Calculated properties

1. Ca1 Cd2 Cu9 (P4/mbm, tetragonal), (100) slab, thickness t = 12.4 Å: HSE06 (remark: doubtful: it includes the strain energy of another functional's geometry) surface energy 1.21 J/m2
2. delta-Al3Ni2 (P-3m1), Hg substituting for Al (11-fold site), 1 in 18: LDA density of states within about 0.4 eV of the Fermi level 0.312 states/eV per atom
3. B2 C2 Hf1 Sr1 (P-3m1, trigonal), (11-20) slab, thickness t = 5.9 Å: r2SCAN work function 2.35 eV
4. TaNbRu5Co (P4/mmm), neutral Ru vacancy (next to 4 Nb and 8 Ru), 32-atom cell: LDA density of states within about 0.4 eV of the Fermi level 1.123 states/eV per atom
5. TaNiGa (F-43m), neutral Ga vacancy, 24-atom cell, from the pure elements: r2SCAN defect formation energy 4.70 eV
6. CuAg3Al3 (R3): PBEsol density of states within about 0.4 eV of the Fermi level 0.299 states/eV per atom, shear modulus (Hill average) 32.80 GPa, Young's modulus (Hill average) 89.56 GPa, elastic constant C11 152.1 GPa, elastic constant C12 91.44 GPa, elastic constant C13 79.95 GPa
7. Mg3ZnS3Te (Pm): PBEsol shear modulus (Hill average) 17.58 GPa, Young's modulus (Hill average) 47.62 GPa, highest zone-centre vibration of the computed cell 344.4 cm⁻¹, Poisson's ratio (Hill average) 0.355, longitudinal speed of sound in a polycrystal 4.982 km/s, transverse speed of sound in a polycrystal 2.365 km/s
8. Cl3 I1 Pd1 Rb2 (Amm2, orthorhombic): mTASK theoretical widest gap near the Fermi level 4.210 eV, theoretical gap between filled and empty levels 1.845 eV
9. Sn1 Ti3 (Pm-3m, cubic), Ce on the Ti site, 1 out of 24: PBEsol mean distance from the doped site to its 12 nearest neighbours 2.968 Å, change in volume per atom 1.448 %
10. C3NH5Br (P-1, triclinic), nanosheet, 2 monolayers: HSE06+D3 cleavage energy 0.25 J/m2
11. Fr1 Lu1 Se2 (R-3m, rhombohedral), (11-20) slab, thickness t = 10.3 Å: HSE06 mean distance to the nearest neighbour 2.973 Å, distance between the film's outermost nuclei 9.688 Å, shortest distance between two atoms 2.667 Å
12. Cd3 Hg3 S5 Se1 (P1, triclinic), neutral interstitial S, 36-atom simulation cell, with respect to the elemental phases: PBEsol defect formation energy 1.42 eV
13. SnGe7Te4 (Cm): r2SCAN+rVV10 volume 28.7 Å³/atom
14. Zr6FeGaSn (P-6): PET-OMat-S (machine-learned potential) energy of formation -0.40 eV/atom
15. Pd2AuCuSn4 (P-3m1), (11-20) surface, 10.3 Å film: PET-MAD-S 1.6 (machine-learned potential) surface energy 0.94 J/m2
16. Cu2 Se2 Sr1 (P-3m1, trigonal), (11-20) slab, thickness t = 4.1 Å: HSE06 surface energy 0.35 J/m2
17. Hg6 Se1 Te5 (Pm, monoclinic), neutral vacant Te site (site 1 of 5), 24-atom simulation cell, with respect to the elemental phases: PBEsol defect formation energy 1.32 eV
18. Ca2MgCu3As4 (C222), Ag substituting for Cu (4-fold site), 1 in 9: LDA (remark: doubtful: it includes the strain energy of another functional's geometry) substitution energy -0.17 eV
19. S3 Se1 Sn2 (C2, monoclinic): evGW0@r2SCAN theoretical widest gap near the Fermi level 3.204 eV, theoretical gap between filled and empty levels 3.204 eV
20. Ti7BiGa4N4 (P-6m2), middle pair: OFR2 (remark: doubtful: it includes the strain energy of another functional's geometry) interaction energy of the pair (negative for attraction) -0.418 eV
21. Ba6 F2 N1 O3 (C2/m, monoclinic), (010) slab, thickness t = 17.6 Å: HSE06 work function 2.35 eV
22. Au1 Ni3 Zr8 (C222, orthorhombic), Cu on the Ni site (site 1 of 3), 1 out of 9: MACE-MPA-0 (machine-learned potential) substitution energy 0.68 eV
23. Al4 Sc1 Y5 (P4/mmm, tetragonal), (110) slab, thickness t = 10.1 Å: r2SCAN+SOC work function 3.36 eV
24. Ag12 Ga3 Sn1 (P4/mmm, tetragonal), Pb on the Ga site (site 2 of 2), 1 out of 6: MACE-MPA-0 (machine-learned potential) (remark: doubtful: it relaxed to a cell whose proportions differ from the given one's by over 8%) substitution energy 0.50 eV